| compound | system | theory | remark | harmonic O-H stretch wavenumber [cm-1] | O-H bond length [Å] | Bader charge of H [e] |
|---|---|---|---|---|---|---|
| interstitial H in amorphous In-Ga-Sn-Zn oxide (In:Ga:Sn:Zn = 2:1:1:2) | charge +1, as a hydroxyl whose O is bonded to Zn at 2.08 Å, In at 2.13 Å, In at 2.42 Å, with the next O 1.73 Å from H | r2SCAN | a learned potential made the glass; this method's wavenumbers just missed their lab check | 3239 | 0.991 | 0.62 |
| H interstitial in amorphous In-Sn-O (In:Sn = 5:1) | charge +1, as a hydroxyl whose O is bonded to In at 2.20 Å, In at 2.21 Å, In at 2.31 Å, with the next O 2.47 Å from H | r2SCAN | a learned potential made the glass; this method's wavenumbers just missed their lab check | 3671 | 0.971 | 0.59 |